{"compound": "K4SnPbSe2Te2", "space_group": "Pm", "method": "DFT-HSE06", "remark": "doubtful: it includes the strain energy of another functional's geometry", "enthalpy of mixing ΔH_mix from the P21/m end members K2PbSeTe and K2SnSeTe [meV/atom]": -0.335}